compound	symmetry	system	functional	remark	result
layered NbLiO2	-	-	r2SCAN	-	computed E_gap 1.8 eV
HfTi4S10	C2/m	-	HSE06	-	computed E_gap 0.8 eV
MgLuPO	R-3m	-	r2SCAN	-	V/N 17 A^3/atom
Al2GaNP2	Cm	-	PET-MAD-S 1.6 (machine-learned potential)	-	lowest zone-center optical phonon frequency (negative if imaginary) 141.4 cm^-1
Sc3AlN4	Pm-3m	at 20 GPa	r2SCAN	-	V/N 10 A^3/atom
NbCo2Ti	Fm-3m	-	r2SCAN	-	formation energy -0.3 eV atom⁻¹
HgCs2SiSe4	I-42m	-	HISS	-	lowest zone-center optical phonon frequency (negative if imaginary) 31.64 cm^-1
RhSrKF6	P312	biaxial ε∥ = +0.5%, (11-20) plane	PBEsol	without LO-TO splitting	top zone-centre optical mode 521 cm^-1